Calculated properties

Q: What does detailed balance with unit sticking on rev-vdW-DF2 give for PhMe adsorbed on Mo(110) (remark: this method missed its lab check on binding energies)?
A: The log10 of the desorption rate constant in s⁻¹ (200 °C) is -9.1, the log10 of the desorption rate constant in s⁻¹ (300 °C) is -4.3 and the log10 of the desorption rate constant in s⁻¹ (400 °C) is -0.9.

Task: estimate the r2SCAN+rVV10 result for an F atom (bonded to B) of intact adsorbed BF3 on bare (001) surface of C54-TiSi2 (coverage 0.64 per nm²) (remark: the thin slab distorts; the surface is metastable, as it has a lower form).
Answer: bond length F-B 1.35 Å and height above the adsorbate-free surface's top heavy atom 3.0 Å